monoclinic SnPb<sub>3</sub>S<sub>2</sub>Se<sub>2</sub> (No. 8)
functional: DFT-PBEsol
compression modulus: 55 GPa

TiFeCo3Au (R3m)
functional: DFT-PBEsol
remark: doubtful
compression modulus: 194 GPa

triclinic InPO<sub>2</sub>S<sub>2</sub> (No. 1)
functional: DFT-PBEsol
compression modulus: 19 GPa

tetragonal NbZn<sub>2</sub>Al<sub>3</sub> (No. 123)
functional: PET-OMAD-S (machine-learned potential)
compression modulus: 96 GPa

AlPdAu6 (I4/mmm)
functional: EAM (force field)
compression modulus: 154 GPa

tetragonal W<sub>2</sub>V<sub>3</sub>MoCr<sub>2</sub> (No. 107)
functional: DFT-HSE06
compression modulus: 267 GPa

RbGaPH (P63mc)
functional: PET-OMAD-S+D3(BJ) (machine-learned potential)
compression modulus: 42 GPa

tetragonal AgCuTl<sub>2</sub>S<sub>4</sub> (No. 82)
functional: PET-OMAD-S (machine-learned potential)
compression modulus: 61 GPa

tetragonal PtPd<sub>2</sub>Cu (No. 123)
functional: DFT-PBEsol
compression modulus: 216 GPa

rhombohedral AuCa2N (#160)
functional: DFT-PBEsol
compression modulus: 62 GPa

MgPd2Ga (P4/mmm)
functional: PET-OMat-S (machine-learned potential)
compression modulus: 117 GPa

tetragonal Sr<sub>4</sub>SbBiO (No. 107)
functional: DFT-HSE06
compression modulus: 39 GPa